Computed values

formula, space group, functional, CIELAB lightness, CIELAB a*, CIELAB b*, C* (CIELAB color)
LaScTaIr₂, I4̄m2, r2SCAN meta-GGA, 76, 3, 7, 8